compound	space group	system	method	mean IS (vs. SmPd3 source) [mm/s]
CaGd2Te4	P2/m	155Gd Mössbauer parameters	r²SCAN+rVV10	0.54
Gd2AuGe	Amm2	155Gd Mössbauer parameters	DFT-r2SCAN	0.38
PbGd2Si2S8	Cc	155Gd Mössbauer parameters	DFT-r2SCAN	0.61
Ba3Gd(BO3)3	R-3	155Gd Mössbauer parameters	DFT-r2SCAN	0.49
Gd3Fe4CmO12	Pm	155Gd Mössbauer parameters	DFT-r2SCAN	0.55
Gd3Ru	Pnma	155Gd Mössbauer parameters	DFT-r2SCAN	0.02
Gd3Co3Ga	Cmcm	155Gd Mössbauer spectrum	DFT-r2SCAN	0.14
Gd3Co11B4	P6/mmm	155Gd Mössbauer parameters	DFT-r2SCAN	0.21
Gd3ReO8	P21/c	155Gd Mössbauer parameters	DFT-r2SCAN	0.56
Gd5Ru19P12	P-62m	155Gd Mössbauer spectrum	DFT-r2SCAN	0.53
Gd3Al4CmO12	Pm	155Gd Mössbauer spectrum	DFT-r2SCAN	0.57
LaGd3O4Br4	Amm2	155Gd Mössbauer spectrum	r²SCAN+rVV10	0.53
GdMo2SbO9	C2/c	155Gd Mössbauer parameters	DFT-r2SCAN	0.59
LiGd4CuO8	Cmmm	155Gd Mössbauer parameters	DFT-r2SCAN	0.52
GdPtGe2	Immm	155Gd Mössbauer parameters	DFT-r2SCAN	0.63
RbGd3F10	P63mc	155Gd Mössbauer spectrum	DFT-r2SCAN	0.60
K2Gd2Sb2Se9	C2/m	155Gd Mössbauer parameters	r²SCAN+rVV10	0.63
Gd4Al4O11	Pm	155Gd Mössbauer parameters	DFT-r2SCAN	0.58
Gd3(BO3)2F3	C2/c	155Gd Mössbauer parameters	DFT-r2SCAN	0.60
Gd2Tl	P63/mmc	155Gd Mössbauer spectrum	DFT-r2SCAN	0.32
Gd2Te4SO14	P-1	155Gd Mössbauer parameters	DFT-r2SCAN	0.58
Gd2OSe2	Pnma	155Gd Mössbauer parameters	DFT-r2SCAN	0.53
Gd5Au2Sb	I4/mcm	155Gd Mössbauer parameters	DFT-r2SCAN	0.29
Gd2B5	P21/c	155Gd Mössbauer parameters	DFT-r2SCAN	0.54
Gd4Si2O7S3	I41/amd	155Gd Mössbauer spectrum	DFT-r2SCAN	0.59
Gd5Si4	Pnma	155Gd Mössbauer parameters	DFT-r2SCAN	0.42
Gd4N2Se3	C2/m	155Gd Mössbauer spectrum	DFT-r2SCAN	0.49